Calculations on W growth on W(110) by thermal ALD, half-cycle A: WF$_6$, half-cycle B: HCOOH (doses: 10 Pa for 2 s then 100 Pa for 10 s, with 5 s purges) with a mean-field microkinetic model on optB88-vdW//rev-vdW-DF2 (worse than guessing on published processes) (remark: this model missed its lab check; saturation is unsure, as dense layers rebuild the surface; no growth of W, with solid W17O47 favoured; that may be false, as this functional puts deposition too far uphill) yield a net GPC (W, 100 °C) of 0.00 atoms/nm², a net GPC (W, 200 °C) of 0.00 atoms/nm², a net GPC (W, 300 °C) of 0.00 atoms/nm² and a net GPC (W, 400 °C) of 0.00 atoms/nm².